Simulation summary

- Al(C2H5)2* + TaI5* → Al(C2H5)2I* + TaI4* step on the (110) surface of Al3Ta with Al termination: rev-vdW-DF2 (remark: further bonds break past the saddle) Ta-I bond length in the transition state (breaking bond) 3.38 Å, length of the forming Al-I bond in the transition state 3.12 Å, ν_imag of the transition state (magnitude, slab frozen) 43 cm⁻¹, Bader charge on the adsorbate in the transition state (net) -2.44 e, change in forward activation energy on including zero-point energy 0.00 eV